Computed values

Crystal; Space group; Case; Functional; Remark; Result
tetragonal Al₄Ca; I4/mmm, #139; N-vacancy pair (Nᵢ–V_{Ca}); r2SCAN; "not checked against measurements; probably only metastable against splitting into two defects"; "relative formation energy of N (most stable site = 0) under extreme Al-rich conditions, at which a native defect forms at no energy cost 0.21 eV; relative formation energy of N (most stable site = 0) under extreme Ca-rich conditions, at which a native defect forms at no energy cost 3.13 eV; E_f − E_f,min for N sites at mid-range chemical potentials 1.65 eV"
orthorhombic Ru₂Si; Pnma, #62; N-vacancy pair (Nᵢ–V_{Ru}), vacant Ru 4c position whose closest neighbor is Si, 2.45 Å away; r2SCAN; not checked against measurements; "relative formation energy of N (most stable site = 0) under extreme Ru-rich conditions, at which a native defect forms at no energy cost 0.95 eV; relative formation energy of N (most stable site = 0) under extreme Si-rich conditions, at which a native defect forms at no energy cost 0.25 eV; E_f − E_f,min for N sites at mid-range chemical potentials 0.60 eV"